Relaxed structures from a DFT study of the aqueous equilibrium [VO(H2O)5]²⁺ + NO3⁻ ⇌ [VO(NO3)(H2O)4]⁺ + H2O; ligand, in any protonation state: nitrate

They can include metastable forms and fragments. Learned potentials proposed many of the starting structures.

A dissolved species (8 H, 1 N, 8 O and 1 V atoms, charge +1, doublet), relaxed in B3LYP-D4 in a continuum of water:
18
pbc="F F F"
V -0.467 0.207 0.385
O 1.176 -0.721 1.142
N 2.314 -0.233 1.518
O 2.566 0.963 1.316
O 3.101 -0.993 2.063
O -1.013 0.889 1.696
O 0.634 1.76 -0.356
O -1.906 0.744 -0.978
O 0.233 -0.946 -1.419
O -1.435 -1.6 0.664
H 0.817 1.741 -1.311
H 1.505 1.748 0.109
H -2.1 1.693 -1.073
H -2.765 0.288 -0.922
H -0.022 -0.617 -2.296
H 1.176 -1.171 -1.478
H -2.324 -1.575 1.057
H -1.488 -2.177 -0.118

A dissolved species (6 H, 1 N, 7 O and 1 V atoms, charge +1, doublet), relaxed in B3LYP-D4 in a continuum of water:
15
pbc="F F F"
V -0.026 0.258 0.505
O -0.893 0.399 -1.286
N -1.763 -0.349 -1.906
O -2.243 0.095 -2.934
O -2.056 -1.455 -1.44
O 0.964 1.88 -0.193
O -1.074 0.765 1.549
O -0.25 -1.739 0.485
O 1.701 -0.139 1.469
H 1.74 -0.871 2.11
H 1.52 2.415 0.401
H 0.522 -2.329 0.423
H 0.511 2.492 -0.8
H -0.91 -2.004 -0.201
H 2.255 0.582 1.818

A dissolved species (8 H, 1 N, 8 O and 1 V atoms, charge +1, doublet), relaxed in B3LYP-D4 in a continuum of water:
18
pbc="F F F"
V 0.354 0.495 -0.09
O -0.37 -0.423 -1.739
N -1.503 -0.296 -2.355
O -2.41 0.368 -1.838
O -1.62 -0.856 -3.435
O 0.64 1.94 -0.65
O 0.006 -1.503 0.881
O 2.122 -0.426 -0.596
O 1.178 0.877 1.777
O -1.52 0.767 0.663
H 1.175 1.804 2.07
H -2.152 0.777 -0.094
H -0.684 -1.578 1.56
H 2.756 -0.622 0.115
H 0.754 -2.036 1.194
H 2.091 -1.21 -1.171
H 0.853 0.346 2.524
H -1.669 1.574 1.184

A dissolved species (8 H, 1 N, 8 O and 1 V atoms, charge +1, doublet), relaxed in B3LYP-D4 in a continuum of water:
18
pbc="F F F"
V -0.225 -0.426 0.383
O -1.278 -0.074 -1.308
N -1.15 -0.55 -2.506
O -2.039 -0.301 -3.308
O -0.151 -1.221 -2.795
O 0.906 -0.196 2.109
O -1.702 0.676 1.302
O 1.455 -0.88 -0.677
O -0.718 -1.876 0.75
O 0.591 1.638 0.012
H 1.172 -1.165 -1.578
H -2.213 1.307 0.767
H 0.366 2.36 0.62
H 1.243 -1.009 2.522
H 1.537 1.735 -0.185
H 2.023 -1.578 -0.31
H 1.652 0.428 2.071
H -1.47 1.132 2.129

A dissolved species with 12 outer waters (32 H, 1 N, 20 O and 1 V atoms, charge +1, doublet), relaxed in B3LYP-D4 in a continuum of water:
54
pbc="F F F"
V 0.402 1.303 -0.748
O -0.016 0.134 -2.367
N -0.456 0.502 -3.52
O -0.724 1.678 -3.738
O -0.586 -0.385 -4.377
O 1.087 2.547 -1.466
O -0.6 -0.414 0.384
O 1.975 0.065 -0.539
O 0.714 1.98 1.142
O -1.527 1.89 -0.726
H 0.348 2.867 1.411
H -2.176 1.26 -1.158
H -1.349 -0.093 0.909
H 2.484 0.07 0.332
H -0.091 -1.011 0.996
H 1.808 -0.897 -0.764
H 0.708 1.369 1.925
H -1.933 2.199 0.139
O 0.458 -2.178 2.126
H 1.362 -2.512 1.934
H -0.168 -2.888 1.84
O 0.956 0.295 3.213
H 0.624 -0.614 3.041
H 0.737 0.508 4.133
O -0.331 4.379 1.655
H -0.156 4.805 0.774
H 0.048 4.961 2.33
O -1.285 -3.978 0.997
H -1.613 -3.463 0.223
H -2.08 -4.23 1.49
O -0.099 -2.89 -3.203
H -0.214 -2.07 -3.732
H -0.118 -3.627 -3.832
O 3.064 -2.852 1.341
H 3.6 -3.621 1.589
H 2.85 -2.962 0.394
O 1.504 -2.531 -1.007
H 0.801 -2.724 -0.367
H 1.071 -2.694 -1.879
O -2.586 2.831 1.505
H -2.591 2.19 2.233
H -1.862 3.462 1.723
O -1.934 -2.275 -1.15
H -1.379 -1.617 -0.671
H -1.37 -2.579 -1.895
O 3.312 -0.107 1.726
H 2.622 0.083 2.397
H 3.374 -1.087 1.707
O 0.116 5.168 -0.893
H 0.807 5.831 -1.043
H 0.503 4.324 -1.204
O -3.152 0.157 -1.936
H -4.085 0.194 -1.676
H -2.855 -0.756 -1.719
